First-principles data

Co5AgCu2 (space group Pm)
functional: MACE-MPA-0 (machine-learned potential)
K0: 159 GPa

GaSe, sheet
functional: rSCAN
calculated Eg (direct): 2.525 eV

AgGaSeTe (space group Cc), -1.2% biaxial strain in the (001) plane
functional: GGA-PBEsol
cell volume per atom: 26.8 Å3/atom

SnS2 (stannic sulfide) (space group I4/m), +1.5% uniaxial strain along [001]
functional: GGA-PBEsol
total energy per atom referenced to zero strain: 1.422 meV/atom
σ (uniaxial, tension positive): 1.144 GPa

Ru-Fe compound RuFe (space group Cmmm), at 16 GPa
functional: GGA-PBE
cell volume per atom: 12.4 Å3/atom

Cd2SnSiN4 (space group Pc), +1.5% shear strain between [010] and [001]
functional: r2SCAN+rVV10
electron effective mass m*: 0.15 m₀

magnesium nickel iron oxide (MgNiFe4O8) (space group R3m)
functional: GGA-PBE
cell volume per atom: 10.7 Å3/atom

WVO4 (space group Cmmm), spins alternating (001) planes
functional: GGA-PBE
electronic DOS in a window of about ±0.4 eV centered on the Fermi energy: 0.559 states/eV per atom
largest on-site spin moment: 1.426 μB
energy relative to the ferromagnetically initialized configuration: 11.15 meV per V atom

PbTiO2S (space group P4/mmm), on the lattice of PbHfO2S
functional: GGA-PBEsol
calculated band gap: 0.50 eV

Sn3Ge3Si2 (space group P3m1), at 6 GPa
functional: GFN1-xTB (tight binding)
cell volume per atom: 24.7 Å3/atom

chalcopyrite MgSiAs2 (space group I-42d)
functional: GGA-PBEsol
cell volume per atom: 23.4 Å3/atom

CdZnSSe (space group Cm), +1.5% biaxial strain in the (010) plane
functional: GGA-PBE
cell volume per atom: 25.2 Å3/atom